Simulation summary

La4Ir2Cl(0001) surface [R-3m]
functional: r²SCAN+D4
N adsorption energy with the functional used in this calculation: -1.14 eV